formula & theory & cell volume per atom [Å3/atom] \\
\hline
zinc blende SnC & AFQMC & 15.9 \\